Calculated properties

Pd2CoAu [P4/mmm] by optB86b-vdW → min. optical phonon freq. at Γ (imag. as negative) 81.47 1/cm
orthorhombic KGaO2 [#33], fixed KAlO2 cell by DFT-r2SCAN (remark: without LO-TO splitting) → highest-frequency Γ mode without LO–TO splitting 831 1/cm
trigonal Zr2CN4 [#164] by HLE17 → hole eff. mass (directional harmonic avg.) 3.195 m_e
ZrPtSi [F-43m] by DFT-HSE06 → theoretical energy band gap 1.8 eV
tetragonal YAgGa2Al [#119] by DFT-r2SCAN → bulk modulus B_0 91 GPa
orthorhombic PtGeS [#29] by DFT-PBEsol → min. optical phonon freq. at Γ (imag. as negative) 107.9 1/cm, lattice thermal conductivity at 300 K, averaged over x, y and z 26.00 W/(m·K), average lattice thermal conductivity of the isotopically pure crystal at 300 K 27.03 W/(m·K)
cubic Na3BiS4 [#217] by DFT-PBEsol → min. optical phonon freq. at Γ (imag. as negative) 47.30 1/cm, n_e − n_o 0.000
monoclinic Au3Sn6BiSb2 [#12], uniaxial strain ε = -1.5% along [001] by DFT-r2SCAN → lattice parameter a 7.427 Å, b 12.74 Å, c 7.012 Å, D_calc 9.350 g cm⁻³, average nearest-neighbour interatomic distance 2.882 Å, minimum first-shell distance around Sn 2.798 Å
tetragonal CaMg5N2Bi2 [#139] by PET-OMAD-S (machine-learned potential) → bulk modulus B_0 71 GPa
hexagonal Ni6Ge2Si [#189], under biaxial strain of +2% in the (0001) plane by DFT-PBEsol → (0001) out-of-plane strain -4.077 %
tetragonal Rb2SrMgBi2 [#115], fixed Cs2SrMgBi2 cell by DFT-PBEsol → min. optical phonon freq. at Γ (imag. as negative) 42.72 1/cm
MgZn3O4 [Cmmm], -2.4% uniaxial strain along [100] by rigid-ion Morse (force field) → atomic volume 9 Å^3/atom